Calculations on orthorhombic BiSbSe₃ with r2SCAN + spin-orbit coupling yield a SOC-corrected r2SCAN band gap of 0.76 eV.